When O8 Sr1 Te1 V2 (space group #12) is calculated with r2SCAN shifted to the HSE06 gap, the refractive index n (λ → ∞) is 2.18, the ion-clamped dielectric constant is 4.76, the RI at 589 nm is 2.34, the birefringence in the long-wavelength limit is 0.077, the birefringence value (Δn) at λ = 589 nm is 0.148 and the Abbe number V_d is 7.4.